Calculated properties

bare (100) face of TiN, surface Ti atom (bonded to 5 N, and to C of the adsorbate; 0.1 Å below the adsorbate-free surface's top heavy atom) beside intact adsorbed (benzene)(1,3-cyclohexadiene)ruthenium, coverage 0.86 per nm² / r²SCAN ΔSCF on r²SCAN+rVV10 geometries (remark: its lab check passed, but had no case like this; partly dissociated, with a bond stretched by over 18%) / core-level Ti 2p3/2 binding-energy shift (relative to the substrate's own line): 0.07 eV / initial-state part of the Ti 2p3/2 shift (relative to the substrate's own line): 0.15 eV / final-state (screening) part of the Ti 2p3/2 shift (relative to the substrate's own line): -0.08 eV
clean C54 TiSi2(001) surface, surface Ti atom (bonded to 2 H and 8 Si, and to Si of the adsorbate; 0.1 Å above the adsorbate-free surface's top heavy atom) beside reacted trisilylamine (split into H8NSi3 (on Si and Ti) and H (on Si and Ti)), coverage 0.64 per nm² / PBEsol ΔSCF on r²SCAN+rVV10 geometries (remark: its lab check passed, but had no case like this; the thin slab distorts; the surface is metastable, as it has a lower form; other products may be lower) / core-level Ti 2p3/2 binding-energy shift (relative to the substrate's own line): 0.60 eV